DFT results

DD-PBE0 on HSE06 geometries gives Ca_{Al}–S_{N} in wurtzite AlN (space group P63mc) (charge +1, spin 1/2, about Cs symmetry, nucleus: Al with 4 N at 1.87 to 1.90 Å, 4.51 Å from the atom with the most spin, mean of 2 alike) a quadrupole coupling eQVzz/h of ²⁷Al of -3.08 MHz and a net spin on the atom (in its Voronoi cell) of 0.005 electrons.